Calculated properties

Within rev-vdW-DF2, the dissociation of SiCl₃N(C(CH₃)(NCH₃))(CH₃)* into Me-amd* and SiCl₃* on Co/Si-terminated CoSi(100) (Me-amd: N,N'-dimethylacetamidinate) (remark: DFT didn't follow the whole path) is found to have a N-Si separation at the saddle point for the dissociating bond of 1.75 angstrom, a rigid-slab imaginary frequency at the first-order saddle point, given as a positive number of 110 1/cm, a transition-state net Bader charge of the adsorbate of -0.16 e and a ZPVE correction to the forward barrier height of -0.02 eV.